{"compound": "outward diffusion of O at the Al-terminated Al3Ta(110) surface", "system": "1.4 O atoms/nm², from its most stable site up to 2.15 Å deep to that on the surface", "method": "RPBE on rescaled rev-vdW-DF2 geometries", "remark": "not checked against measurements", "effective barrier for the overall process, ZPE not included [eV]": 0.61}
{"compound": "normal Si–Si bond in the vicinity of the Si0.75Ge0.25(001)/SiO2 interface (Si0.75Ge0.25 at the in-plane lattice constant of Si)", "system": "1.6 Å into the Si0.75Ge0.25 from interface 1, at a site bonded to 1 O + 3 Si", "method": "HSE06", "remark": "one site in one model; one charge is only metastable; this method missed its lab check; includes rebonding", "total mass-weighted displacement, +2/0 [amu^½ Å]": 13.2}
{"compound": "missing oxygen atom in amorphous In-Ga-Zn oxide with In, Ga and Zn in the atomic ratio 10:1:1", "system": "mean over samples, Fermi level at the conduction band minimum, against ½O2", "method": "DD-PBE0", "remark": "a learned potential made the glass; not checked against measurements", "formation energy of the energetically most favourable site, charge +2 [eV]": 1.72, "formation energy of the energetically most favourable site, charge 0 [eV]": 2.24}
{"compound": "non-polar orthorhombic (Pbcn) HfO2 with Zr on 75% of the cation sites, with the dopants filling adjacent cation planes in turn, normal to the polar phase's c axis", "system": "stress-free, Zr24Hf8O64 cell", "method": "r2SCAN", "remark": "not checked against measurements", "energy above the polar orthorhombic phase (Pca2_1) [meV per formula unit]": 59.2}
{"compound": "In2O3 in the amorphous state", "system": "O atom (bonded to 4 In; 2.90 Å from the defect) at an O vacancy (charge +2; the missing O was bonded to 3 In; nearest metals In at 2.4 Å, In at 2.6 Å, In at 2.8 Å, In at 3.8 Å and In at 3.9 Å)", "method": "r2SCAN", "remark": "not checked against measurements; a learned potential made the glass; without the cell's charged background, about 0.2 eV higher per unit of positive charge; with the core hole its sign may differ", "O 1s binding energy shift without final-state effects, relative to the O average in the defect-free film [eV]": 0.84, "defect-induced initial-state shift in the O 1s binding energy of the same atom [eV]": 0.18}
{"compound": "gas-phase dissociative ionization e⁻ + nPr → C2H5 + CH2⁺ + 2 e⁻", "system": "parent molecule: propyl radical", "method": "r2SCAN-D4//ωB97X-D3(BJ)", "remark": "not checked against measurements", "thermochemical threshold at 0 K [eV]": 14.53}
{"compound": "OH/H-terminated Si(100)-(2×1) (one of each per dimer, all OH on the same side of the dimer row)", "system": "B atom (bonded to 3 H, and to O of the surface) of intact adsorbed BH3, coverage 0.85 per nm²", "method": "HSE06 ΔSCF on r2SCAN+rVV10 geometries", "remark": "not checked against measurements", "B 1s binding energy shift relative to B bonded to 3 H in gas-phase BH3 [eV]": -4.36}
{"compound": "amorphous In-Zn-O with In:Zn = 1:5", "system": "Zn atom (bonded to 4 O; 2.85 Å from the defect) at interstitial H (charge -1; as H on metal; nearest metals Zn at 1.6 Å, Zn at 1.7 Å, Zn at 2.7 Å, Zn at 2.7 Å and Zn at 2.8 Å)", "method": "LAK on r2SCAN geometries", "remark": "such values missed their lab check; a learned potential made the glass; usually not the lowest form at this charge", "⁶⁷Zn NMR quadrupolar coupling parameter C_Q [MHz]": 16.2}